diamond cubic Si in Fd-3m, Au on Si's site next to C on Si's site, charge 0, spin 1/2, about Cs symmetry, nucleus: Au with 1 C at 2.23 Å and 3 Si at 2.47 to 2.52 Å, part of the defect, 2.52 Å from the atom with the most spin by PBEsol on HSE06 geometries (remark: transition-metal guests' couplings missed their lab check; the orbital term is left out, and may be large) -> isotropic hyperfine parameter a for ¹⁹⁷Au -15.3 MHz, gold-197 anisotropic hf parameter b (A∥ = a + 2b) 13.4 MHz